Within rev-vdW-DF2, Ni(CH3CH(CH2)NC(CH3)NCH(CH3)CH3)(iPr-amd) adsorbed on Al/Ni-terminated NiAl(110) (iPr-amd: N,N'-diisopropylacetamidinate) is found to have a minimum Ni-Ni bond length between adsorbate and surface of 2.49 angstrom, a smallest bond length between Ni of the adsorbate and Al of the surface of 2.60 angstrom, a smallest bond length between C of the adsorbate and Al of the surface of 2.13 angstrom, a smallest bond length between C of the adsorbate and Ni of the surface of 2.28 angstrom, a smallest bond length between N of the adsorbate and Al of the surface of 1.98 angstrom and a longest intra-adsorbate C-C bond length of 1.54 angstrom.

Within rev-vdW-DF2, Ni(CH3NC(CH3)NCH2) on the Ni(111) surface is found to have a minimum Ni-Ni bond length between adsorbate and surface of 2.28 angstrom, a smallest bond length between C of the adsorbate and Ni of the surface of 2.06 angstrom, a smallest bond length between N of the adsorbate and Ni of the surface of 1.86 angstrom, a longest intra-adsorbate C-N bond length of 1.46 angstrom, a C–C bond length in the adsorbate of 1.51 angstrom and an intra-adsorbate Ni–N bond length of 1.86 angstrom.